{"compound": "tantalum nickel sulfide (Ta9Ni2S6)", "space_group": "P-62m", "system": "substitutional Se on the S site (4-fold site), doped with 16.7% selenium", "method": "r2SCAN+SOC", "density of states within about 0.4 eV of the Fermi energy [states/eV per atom]": 0.455}
{"compound": "Zr4AlC3", "space_group": "P63/mmc", "system": "neutral C interstitial, 48-atom cell", "method": "LDA", "density of states within about 0.4 eV of the Fermi energy [states/eV per atom]": 0.268}
{"compound": "Sr-Ca-Mg compound SrCa2Mg9", "space_group": "R-3m", "method": "r2SCAN", "density of states within about 0.4 eV of the Fermi energy [states/eV per atom]": 0.565}
{"compound": "iron ruthenium silicide (Fe23RuSi4)", "space_group": "R3m", "method": "r2SCAN+rVV10", "density of states within about 0.4 eV of the Fermi energy [states/eV per atom]": 0.589, "spin polarization around the Fermi energy [%]": -35.13, "largest local magnetic moment (spin contribution) [Bohr magnetons]": 2.751}
{"compound": "vanadium lead aluminum carbide (V7PbAl4C4)", "space_group": "Cm", "system": "dopants close together", "method": "HSE06", "density of states within about 0.4 eV of the Fermi energy [states/eV per atom]": 0.362}
{"compound": "TiMn2", "space_group": "Fd-3m", "system": "Mg substituting for Mn, 1 in 16", "method": "r2SCAN", "remark": "doubtful", "density of states within about 0.4 eV of the Fermi energy [states/eV per atom]": 0.867, "spin polarization around the Fermi energy [%]": -9.81, "net μ_spin per cell [Bohr magnetons]": 15.14, "largest local magnetic moment (spin contribution) [Bohr magnetons]": 2.782}
{"compound": "Fe6Co3PtNi2", "space_group": "P4/mmm", "system": "Pd substituting for Ni, 25% Pd", "method": "mBEEF", "density of states within about 0.4 eV of the Fermi energy [states/eV per atom]": 0.642, "spin polarization around the Fermi energy [%]": -58.40, "net μ_spin per cell [Bohr magnetons]": 49.04, "largest local magnetic moment (spin contribution) [Bohr magnetons]": 3.036}
{"compound": "HfZr2Pd", "space_group": "P4/mmm", "method": "HISS", "density of states within about 0.4 eV of the Fermi energy [states/eV per atom]": 0.799}
{"compound": "PtCu3", "space_group": "Pm-3m", "system": "Re substituting for Pt, 1 in 8", "method": "SG4", "density of states within about 0.4 eV of the Fermi energy [states/eV per atom]": 0.558}
{"compound": "HfZr2NbN4", "space_group": "R-3m", "system": "C substituting for N (next to 3 Hf and 3 Zr), 25% C", "method": "PBEsol", "density of states within about 0.4 eV of the Fermi energy [states/eV per atom]": 0.302}
{"compound": "Mg-Pd-In compound Mg2PdIn", "space_group": "P4/mmm", "method": "LDA", "density of states within about 0.4 eV of the Fermi energy [states/eV per atom]": 0.322}
{"compound": "chromium nickel telluride (CrNi3Te4)", "space_group": "P-43m", "method": "BLYP", "density of states within about 0.4 eV of the Fermi energy [states/eV per atom]": 0.767, "spin polarization around the Fermi energy [%]": -11.79, "largest local magnetic moment (spin contribution) [Bohr magnetons]": 1.298}
{"compound": "Chevrel phase PuMo6Se8", "system": "neutral Se vacancy (3-fold site), 30-atom host supercell", "method": "r2SCAN", "density of states within about 0.4 eV of the Fermi energy [states/eV per atom]": 0.481, "spin polarization around the Fermi energy [%]": 29.27, "net μ_spin per cell [Bohr magnetons]": 9.802, "largest local magnetic moment (spin contribution) [Bohr magnetons]": 5.181}
{"compound": "HfMnIr2", "space_group": "Pmmm", "system": "neutral Hf vacancy, 32-atom cell", "method": "r2SCAN", "density of states within about 0.4 eV of the Fermi energy [states/eV per atom]": 0.453, "net μ_spin per cell [Bohr magnetons]": 0.000, "largest local magnetic moment (spin contribution) [Bohr magnetons]": 3.983}
{"compound": "manganese cobalt silicide (Mn3Co4Si)", "space_group": "I4/mmm", "method": "vdW-DF2", "density of states within about 0.4 eV of the Fermi energy [states/eV per atom]": 0.616, "spin polarization around the Fermi energy [%]": 69.36, "largest local magnetic moment (spin contribution) [Bohr magnetons]": 2.810}
{"compound": "vanadium molybdenum silicide (V2MoSi)", "space_group": "Ama2", "method": "SCAN+rVV10", "density of states within about 0.4 eV of the Fermi energy [states/eV per atom]": 0.771}